DFT results

Within r²SCAN, monoclinic gallium niobate(100) surface (C2/m, no. 12) (O termination above Nb, from the bulk band edges) is found to have an ionization potential of 10.14 eV.

Within HSE, monoclinic C$_{13}$H$_{11}$CdCl$_2$NO$_5$(10$\bar{1}$) surface (P2$_1$, no. 4) (H termination above H (out of HCl), CN, H (out of C$_2$H), C$_2$H$_2$ (out of C$_2$H$_3$), 3 C, H, H (out of C$_2$H$_3$), 2 C (out of C$_2$H), Cl (out of HCl) and Cl, from the bulk band edges) is found to have an ionization potential of 5.27 eV.

Within HSE, monoclinic tripotassium hydrogen diselenate(20$\bar{1}$) surface (C2/c, no. 15) (a half layer of H termination above O, from the bulk band edges) is found to have an ionization potential of 8.36 eV.

trigonal ZnMnS$_2$(10$\bar{1}$0) surface (P3m1, no. 156) (ZnS termination above MnS, from the bulk band edges) was studied in r²SCAN, where its ionization potential equals 6.04 eV.

The (110) surface of HfSe3 (Cmcm) (ending in Se over Hf, from the bulk band edges) was studied in r2SCAN+rVV10, where its ionization potential equals 5.13 eV.

Within HSE, tetragonal SrMgSbF(102) surface (P4/nmm, no. 129) (MgF termination above Sb, from the bulk band edges) is found to have an ionization potential of 4.16 eV.

Within HSE, orthorhombic zinc metasilicate(100) surface (Ibam, no. 72) (a half layer of Zn termination above 2 O, from the bulk band edges) is found to have an ionization potential of 7.74 eV.

Within HSE, the (001) surface of Cd2SnSiAs4 (I-4) (ending in half a plane of As over CdSi, from the bulk band edges) is found to have an ionization potential of 5.53 eV.

Within r²SCAN, 15R-zinc sulphide(10$\bar{1}$4) surface (Zn termination above S, from the bulk band edges) is found to have an ionization potential of 6.19 eV. In the lab, ZnS (phase not stated) shows an ionisation energy of 7.5 eV (photothreshold).

The (001) surface of Sr2CoN2 (I4/mmm) (ending in Sr over N, from the bulk band edges) was studied in r²SCAN, where its ionization potential equals 2.27 eV.

Within HSE, the (110) surface of CuMg2InSe4 (Cm) (ending in Cu over Se, from the bulk band edges) is found to have an ionization potential of 5.58 eV.

Within HSE, the (21-30) surface of BaBAsO5 (P3121) (ending in O (out of BaAsO) over O, BaAs (out of Ba2BAs2O), O, O (out of BO2), O (out of BaAsO), O, BaBAs (out of Ba2BAs2O), BO (out of BO2), 2 O, O, O, O, O, BO (out of BO2) and BaAsO, from the bulk band edges) is found to have an ionization potential of 8.04 eV.

tetragonal GaCrSnO$_6$(100) surface (P4$_2$nm, no. 102) (3 O termination above GaCrSn, from the bulk band edges) was studied in HSE, where its ionization potential equals 8.16 eV.

Within r²SCAN, the (101) facet of alpha-PbAlO(BO$_3$) (O termination above B, Pb, 2 O, Pb and O, from the bulk band edges) is found to have an ionization potential of 6.82 eV.

triclinic Cu$_2$InAlSeS$_3$(100) surface (P1, no. 1) (S termination above In, from the bulk band edges) was studied in HSE, where its ionization potential equals 6.07 eV.

The (10-14) surface of TlTmSe2 (R-3m) (ending in Se over TlTm, from the bulk band edges) was studied in HSE (remark: 4f levels left out), where its ionization potential equals 4.24 eV.

tetragonal spinel lithium zinc niobate(001) surface (a half layer of Zn termination above O, from the bulk band edges) was studied in HSE, where its ionization potential equals 8.03 eV.

Within r²SCAN, the (110) facet of two-layer pseudowollastonite (calcium metasilicate) (a half layer of CaO$_2$ termination above O, CaSiO, O, O, CaSi and 2 O, from the bulk band edges) is found to have an ionization potential of 6.55 eV.

Within r2SCAN+rVV10, the (10-11) surface of Cu3TaTe3Se (R3m) (ending in half a plane of Cu over Te, from the bulk band edges) is found to have an ionization potential of 4.51 eV.

ZrCuSiAs-type LaMnAsO(100) surface (LaMnAsO termination above LaMnAsO, from the bulk band edges) was studied in HSE, where its ionization potential equals 4.03 eV.

tetragonal AlZrSbO$_6$(110) surface (P4$_2$nm, no. 102) (2 O termination above O, from the bulk band edges) was studied in r²SCAN, where its ionization potential equals 7.94 eV.

Within r2SCAN+rVV10, the (100) surface of Mg2Sn2AsP3 (C2) (ending in half a plane of AsP over MgSn, from the bulk band edges) is found to have an ionization potential of 5.57 eV.

orthorhombic Ag$_2$SnTe$_3$(110) surface (Cmc2$_1$, no. 36) (AgSnTe$_2$ termination above Ag$_2$Te$_2$, from the bulk band edges) was studied in HSE, where its ionization potential equals 5.25 eV.

orthorhombic Nd$_2$NCl$_3$(010) surface (Pbcn, no. 60) (0.5 Cl (out of NCl) termination above Nd, Cl, NCl$_{0.5}$ (out of NCl) and Cl, from the bulk band edges) was studied in r²SCAN (remark: 4f levels left out), where its ionization potential equals 6.17 eV.

monoclinic Be$_2$Si$_2$As$_3$P(110) surface (C2, no. 5) (a half layer of As termination above Be, As and Si, from the bulk band edges) was studied in r²SCAN, where its ionization potential equals 4.86 eV.

Within HSE, rhombohedral MgCdO$_2$(01$\bar{1}$2) surface (R$\bar{3}$m, no. 166) (O termination above MgCd, from the bulk band edges) is found to have an ionization potential of 8.44 eV.

Within r²SCAN, the (110) surface of Cu2V2O7 (Fdd2) (ending in 3 O (out of CuVO4) over CuVO (out of CuVO4) and V, from the bulk band edges) is found to have an ionization potential of 7.75 eV.

The (100) surface of KAl2(PO4)2(OH)·4H2O (Pba2) (ending in H over O, from the bulk band edges) was studied in r2SCAN+rVV10, where its ionization potential equals 6.73 eV.

tetragonal Ti$_2$Pt$_2$GaBi(101) surface (I$\bar{4}$2d, no. 122) (TiBi termination above Pt, from the bulk band edges) was studied in r²SCAN, where its ionization potential equals 4.42 eV.

hexagonal Sr$_6$GaN$_5$(10$\bar{1}$1) surface (P6$_3$/mcm, no. 193) (a half layer of GaN termination above Sr, from the bulk band edges) was studied in HSE, where its ionization potential equals 2.94 eV.

The (10-17) surface of Ba4CaS5 (R-3m) (ending in half a plane of S over Ba, S, Ba, S and Ca, from the bulk band edges) was studied in HSE, where its ionization potential equals 5.09 eV.

Within HSE, tetragonal Sr$_2$ZnMoO$_6$(112) surface (2 O termination above O, from the bulk band edges) is found to have an ionization potential of 7.31 eV.